DFT results

Crystal, Case, Functional, "ν_min(B) (lowest of 3 modes, fixed host) [cm-1]", Middle of the three vibrational frequencies of B (host atoms fixed) [cm-1], Highest of the three vibrational frequencies of B (host atoms fixed) [cm-1]
subsurface interstitial B under the Al-terminated Al3Ti(110) surface, "1.4 B atoms/nm², most stable site up to 2.15 Å deep", rev-vdW-DF2, 490, 601, 652